compound, space group, system, functional, result
beta-PbO2, P42/mnm, "V substituting for Pb, 1 in 8", DFT (LDA), substitutional energy -5.4 eV
Mg3ZnSe4, P-43m, -, DD-r2SCANH, theoretical maximum bandgap in the neighbourhood of the Fermi energy 4.007 eV; theoretical energy separation between the highest filled and lowest empty states 4.007 eV